DFT results

## TiSnS2Se2 (Imm2)
optB88-vdW results
DOS within ~0.4 eV of EF: 0.293 states/eV per atom

## PoBiBr (P3m1)
MS2 results
average electron effective mass: 0.13 mₑ

## Nb5Si3 (P63/mcm), Pb(Si) defect, site fraction 1/12
r²SCAN results
substitution energy E_sub: 2.80 eV

## MgSc3Pd12 (P4/mmm), neutral Pd vacancy (site 4 of 5), 32-atom cell, from the pure elements
r2SCAN+SOC results
remark: doubtful: it includes the strain energy of another functional's geometry
defect formation energy: 1.65 eV

## TiCu4 (Pnma), (001) facet, slab thickness = 12.8 Å
PBEsol results
work function Φ: 4.88 eV

## CsRb2Ag3Sb2 (R-3m)
HSE06 results
C44: 10.90 GPa
ν_VRH: 0.285
isotropic aggregate VP: 2.378 km/s
polycrystalline shear wave velocity: 1.304 km/s
elastic-constant Debye temperature TD: 131.3 K

## Sc2CuNi5Ge (Cm)
PBEsol results
DOS within ~0.4 eV of EF: 0.650 states/eV per atom
enthalpy of mixing ΔH_mix from the C2/m end members Sc2Ni6Ge and Sc2Cu6Ge: 8.615 meV/atom

## TaNb2Ru5 (Pbam), Ti(Ta) defect, site fraction 1/4
HSE06 results
DOS within ~0.4 eV of EF: 0.344 states/eV per atom

## CaPd4Ge2 (P42/mnm), Li(Pd) defect, site fraction 1/16
PBEsol results
DOS within ~0.4 eV of EF: 0.455 states/eV per atom

## W4Mo3 (C2/m), neutral W vacancy (site 1 of 2), 28-atom cell, Mo-rich
r²SCAN results
defect formation energy: 3.61 eV

## NbAu2 (Cmcm), (001) facet, slab thickness = 12.0 Å
PBEsol results
surface energy γ: 1.27 J m-2

## Hf2ZrC2 (R-3m)
HSE06 results
DOS within ~0.4 eV of EF: 0.383 states/eV per atom